Computed values

When an O vacancy near the interface of amorphous ZrO2 on amorphous Al2O3 (0.1 Å into the amorphous Al2O3 from interface 1, total charge 0, reaction: the O vacancy + H2 → 2 H on its cations) is calculated with RPBE (remark: one path at one site in one model; not checked against measurements), the energy of the reaction-path end point relative to the neutral site and H2 at infinite separation is -0.89 eV.

When oxygen vacancy near the a-Al2O3/a-In3GaZn2O8 interface (0.4 Å into the amorphous Al2O3 from interface 1, total charge 0, reaction: the O vacancy + H2 → 2 H on its cations) is calculated with HSE (remark: one path at one site in one model; may include a change elsewhere in the stack; not checked against measurements), the energy of the reaction-path end point relative to the neutral site and H2 at infinite separation is -0.62 eV.

When oxygen vacancy near the a-SiO2/a-InGaZnO4 interface (2.2 Å into the amorphous InGaZnO4 from interface 2, total charge 0, reaction: the O vacancy + H2 → 2 H on its cations) is calculated with HISS (remark: one path at one site in one model; the products have a lower arrangement; not checked against measurements), the energy of the reaction-path end point relative to the neutral site and H2 at infinite separation is 0.14 eV.

We ran HISS on an O vacancy near the interface of amorphous HfO2 on amorphous InGa3Zn2O8 (0.2 Å into the amorphous HfO2 from interface 1, total charge 0, reaction: the O vacancy + H2 → 2 H on its cations) (remark: one path at one site in one model; may include a change elsewhere in the stack; the products have a lower arrangement; not checked against measurements) and found that its energy of the reaction-path end point relative to the neutral site and H2 at infinite separation is 0.32 eV.

When oxygen vacancy near the a-Al2O3/a-InGa3Zn2O8 interface (0.4 Å into the amorphous Al2O3 from interface 2, total charge 0, reaction: among the atoms of the O vacancy + H2, a step that breaks Ga-H, Zn-O, Zn-O, O-Al and O-H and forms Ga-H, Zn-O, Zn-O, O-Al, Al-H, Al-O and Al-H) is calculated with HSE (remark: one path at one site in one model; not checked against measurements), the energy of the reaction-path end point relative to the neutral site and H2 at infinite separation is 0.00 eV.

When a regular Hf-O bond near the interface of amorphous HfO2 on amorphous InGaZn4O7 (0.9 Å into the amorphous HfO2 from interface 1, total charge 0, reaction: Hf-O + H2 → Hf-H + H-O) is calculated with r²SCAN (remark: one path at one site in one model; an end point may not be fully relaxed; not checked against measurements), the energy of the reaction-path end point relative to the neutral site and H2 at infinite separation is 1.56 eV.

When oxygen vacancy near the a-HfO2/a-In3GaZn2O8 interface (2.0 Å into the amorphous In3GaZn2O8 from interface 2, total charge 0, reaction: the O vacancy + H2 → 2 H on its cations) is calculated with HISS (remark: one path at one site in one model; not checked against measurements), the energy of the reaction-path end point relative to the neutral site and H2 at infinite separation is 0.49 eV.

We ran r²SCAN+rVV10 on oxygen vacancy near the a-Al2O3/a-InGaZn4O7 interface (5.1 Å into the amorphous Al2O3 from interface 2, total charge 0, reaction: the O vacancy + H2 → 2 H on its cations) (remark: one path at one site in one model; not checked against measurements) and found that its energy of the reaction-path end point relative to the neutral site and H2 at infinite separation is -0.97 eV.